Calculated properties

crystal & space group & method & result \\
\hline
GdFe3Si2 & P6/mmm & LDA, by the generalised Bloch theorem & spin-spiral stabilisation energy relative to the most stable collinear order (generalised Bloch theorem) 0.0 meV per magnetic atom \\
W$_{6}$C$_{5}$ & No. 193 & r²SCAN & net spin moment 0.0 μB per atom \\